CoFeS2 (space group R3m, #160)
functional: r2SCAN
calculated density: 4.06 g/cc
energy above the lowest-energy combination of other phases: 27 meV atom⁻¹
E_coh: 4.33 eV/atom

ErCoSn (space group Pnma)
functional: PBE
remark: 4f moments left out
total magnetic moment per atom: 0.00 μ_B/atom